Computed values

- rhombohedral TlErS2 (thallium erbium sulfide) [R-3m]: r²SCAN+rVV10 heat of formation -1.74 eV per atom
- tetragonal Ga2SiSe [I-42d]: r²SCAN shifted to the HSE06 gap n⊥c (λ = 589 nm) 3.85, refractive index at 589 nm for light polarized along c 4.13
- orthorhombic Mn3P (manganese phosphide) [Cmcm]: r2SCAN log-log slope of magnetic moment versus volume 1.22, B 101 GPa
- monoclinic Pd8ZnBi2 intermetallic [C2/m]: r2SCAN density of states at the Fermi energy including spin-orbit interaction 0.43 per eV per atom
- tetragonal Cs2HgSBr6 [I4/mmm]: r²SCAN+rVV10 calculated lowest direct bandgap including spin-orbit interaction 1.48 eV
- Ca2MnAs2 [Cmc21]: r2SCAN TN 105 K, mean-field ordering temperature 341 K, θCW -379 K, magnon energy bandwidth 37 meV, maximum spin wave speed c_max 19 km s⁻¹
- tetragonal Ca2Bi4Sb (calcium bismuth antimonide) [I4/mmm]: r²SCAN+rVV10 width of the hyperbolic frequency range 0.00 eV, mean interband ε″ (800–2500 nm) 45
- cubic Ra2TaMoO6 (radium tantalum molybdenum oxide) [Fm-3m]: r²SCAN+U separation of the two highest valence bands in the VBM spin channel 0.40 eV